First-principles data

MS0 run on Ag2MgGeS2Te2 (space group Fmm2) (remark: doubtful: it includes the strain energy of another functional's geometry) finished: ΔHf = -0.39 eV atom⁻¹